{"formula": "Y6AlGaC2", "sg": "Fm-3m", "case": "1 + 1 superlattice", "xc": "r2SCAN meta-GGA", "density ρ [g/cm³]": 4.698, "average nearest-neighbour interatomic distance [angstrom]": 2.638, "unit-cell edge length a [angstrom]": 9.743, "mean Ga–neighbor distance (12 nearest neighbors) [angstrom]": 3.445, "mean Al–neighbor distance (12 nearest neighbors) [angstrom]": 3.445}
{"formula": "rhombohedral ordered Na0.5Li0.5Ta0.5Nb0.5O3", "sg": "R3", "case": "(1+1) SL", "xc": "MS2", "remark": "doubtful: it includes the strain energy of another functional's geometry", "formation energy [eV/atom]": -2.73}
{"formula": "cubic gallium phosphide", "xc": "DFT (PBE)", "unit-cell edge length a [angstrom]": 5.504, "density ρ [g/cm³]": 4.012, "average nearest-neighbour interatomic distance [angstrom]": 2.383, "mean P–neighbor distance (4 nearest neighbors) [angstrom]": 2.383, "expt.": "a = 5.451 Å (cubic, 300 K), density = 4.1297 g/cm³ (single crystal, 300 K)"}
{"formula": "germanium selenide", "case": "nanosheet, bilayer, 180° twist, Ge above a hollow site", "xc": "DFT-LDA", "remark": "doubtful", "ionisation energy [eV]": 5.38}
{"formula": "Cs2IBr", "sg": "P4/mmm", "case": "1 + 1 superlattice", "xc": "DFT (PBEsol)", "hole eff. mass (directional harmonic avg.) [m_e]": 0.746}
{"formula": "CaCdAsH", "sg": "P4/mmm", "case": "1 + 1 superlattice", "xc": "DFT (PBEsol)", "formation energy [eV/atom]": -0.31}
{"formula": "Heusler Co2MnSb", "sg": "Fm-3m", "xc": "DFT (PBEsol)", "net magnetization [μ_B/atom]": 1.50}
{"formula": "orthorhombic ordered TiTa0.5Nb0.5SiGe", "sg": "Pmm2", "case": "(1+1) SL", "xc": "r2SCAN meta-GGA", "near-Fermi-level density of states (DOS, window half-width ≈ 0.4 eV) [states/eV per atom]": 0.477}
{"formula": "tungsten disulfide", "case": "nanosheet, parallel-stacked bilayer with S in the hollow position", "xc": "rev-vdW-DF2", "remark": "doubtful", "ionisation energy [eV]": 5.50}
{"formula": "orthorhombic Li4Hf2TaV", "sg": "Pmm2", "case": "(2+2) SL", "xc": "DFT (PBEsol)", "density ρ [g/cm³]": 7.228, "average nearest-neighbour interatomic distance [angstrom]": 2.714, "unit-cell edge length a [angstrom]": 2.818, "unit-cell parameter b [angstrom]": 21.11, "unit cell dimension c [angstrom]": 4.763, "mean Ta–neighbor distance (12 nearest neighbors) [angstrom]": 2.944}
{"formula": "TaS2", "case": "sheet, two layers, turned 180°, S over Ta", "xc": "rSCAN", "work function φ [eV]": 6.13}
{"formula": "tetragonal HfTiPdZn", "sg": "P4/mmm", "case": "(4+4) SL", "xc": "DFT (PBEsol)", "formation energy [eV/atom]": -0.39}